1. AlFeMn2 (Fm-3m): vdW-DF-cx (remark: not the ground state) electronic DOS in a window of about ±0.4 eV centered on the Fermi energy 1.104 states/eV per atom, spin polarization ratio near the Fermi energy 28.13 %, largest local magnetic moment (spin contribution) 2.545 μB
2. BaCaGa (P4/nmm), (101) surface, 4.3 Å thick film: MACE-MPA-0 (machine-learned potential) E_surf 0.42 J m-2
3. PdF4, sheet: r2SCAN meta-GGA a 4.661 Å, lattice constant b 5.393 Å, thickness excluding van der Waals radii 3.034 Å
4. HfTaFe2Ga10 (I4/mmm): r2SCAN meta-GGA volumetric mass density 8.995 g/cm3, mean nearest-neighbour (NN) spacing 2.526 Å, a 5.742 Å, cell length c 13.09 Å, mean nearest-neighbour (NN) distance of tantalum for a coordination number of 12 2.840 Å, mean nearest-neighbour (NN) distance of hafnium for a coordination number of 12 2.862 Å
5. Al6As3GaP4 (Imm2), neutral Ga antisite on the P site (site 2 of 2), supercell of 28 atoms: DFT (PBEsol) computed gap between the highest occupied and lowest unoccupied levels 0.000 eV
6. AgAuScY (P4mm), (110) surface, 7.3 Å thick film: DFT (PBEsol) electron work function 3.41 eV
7. Hf2Si (I4/mcm), W substituting for Hf, 1 in 16: optB88-vdW electronic DOS in a window of about ±0.4 eV centered on the Fermi energy 0.437 states/eV per atom
8. CaCuBi, (110) film, about 9 Å thick, with Mg for the outermost Ca: PBEsol+D3(BJ) E_vac − E_CBM 3.92 eV